Computed values

crystal  space group  system  method  remark  result
orthorhombic IrNiSi2  Pmm2  neutral V_Ir, supercell size: 32 atoms, reference: pure elements  PBEsol  -  formation enthalpy 1.94 eV
monoclinic ordered Sn0.5Ge0.5Bi2Te4  C2/m  -  LDA  -  electron effective mass m* 0.12 m_e
tetragonal lanthanum niobate (0 0 1) surface  I4_1/a  11.5 Å thick film  PBEsol  -  surface energy per unit area 0.73 J/m²
Bi2O2Se  I4/mmm  neutral O vacancy, 25-atom cell  PBEsol  -  mean radial displacement of the defect's first coordination shell (positive outward) -0.032 Å; maximum atomic displacement in the host lattice 0.037 Å
hexagonal InNiTh (10-10) surface  P-62m  6.3 Å thick film  PBEsol  -  surface energy per unit area 1.61 J/m²
GaAl5PSb4As  Pm  -  PBE  -  average distance d_avg from As to the 4 nearest atoms 2.532 Å; average distance d_avg from Sb to the 4 nearest atoms 2.665 Å
ZnHgSSe  Pmm2  Al substituting for Hg, 1 in 8  PBE+D3(BJ)  doubtful: it includes the strain energy of another functional's geometry  substitution energy E_sub -1.05 eV
rhombohedral B3Hf8NO4  R-3m  -  MACE-MPA-0 (machine-learned potential)  -  enthalpy of formation -1.82 eV per atom